Crystal; Symmetry; Case; Method; Remark; Result
HfS2Se2Ti; Pm, No. 6; ultrathin sheet, 3-layer; DFT-LDA; -; electron work function 5.77 eV
CaGa3Ru2; Cmcm, No. 63; Pd replacing Ru, 1 out of 8; HSE12s; -; DOS within ~0.4 eV of E_F 0.392 states/eV per atom
FeZn(101) surface; P4/mmm, No. 123; 10.5 Å thick; r²SCAN; -; total magnetic moment per atom 1.26 Bohr magnetons per atom
As8Ba7Ge4Sr; P1, No. 1; -; HSEsol; -; theoretical VBM–CBM gap 0.91 eV
AsNbSe; Immm, No. 71; -; r²SCAN+SOC; -; DOS within ~0.4 eV of E_F 0.565 states/eV per atom
CdSe3Zn2(10-10) surface; P31m, No. 157; 12.2 Å thick; PET-OMAD-S (machine-learned potential); -; surface energy per unit area 0.31 J/m²
InPd2Ti; P63/mmc, No. 194; -; DFT-LDA; -; DOS within ~0.2 eV of E_F 0.419 states/eV per atom
Tl2PtCl6; Fm-3m; Br substituting for Cl, 1 in 24; r²SCAN; -; "theoretical widest DOS gap near the Fermi level E_F 1.756 eV; theoretical energy gap between occupied and unoccupied states 1.756 eV"
GeMgV; P4/nmm, No. 129; neutral Ge self-interstitial, supercell size: 24 atoms, reference: pure elements; DFT-LDA; doubtful: it includes the strain energy of another functional's geometry; E_form 2.21 eV
AlCu3GaY2; Cm, No. 8; -; GAM; -; formation energy from the elements -0.25 eV per atom
FeGa4Rh5; P4/mmm, No. 123; -; GGA-PBEsol; -; "isotropic aggregate V_S 2.716 km/s; Θ_D (elastic) 382.9 K"
AlPtY4Zn2; R-3m, No. 166; -; PET-MAD-S 1.6 (machine-learned potential); -; mean atomic volume 22.3 A^3/atom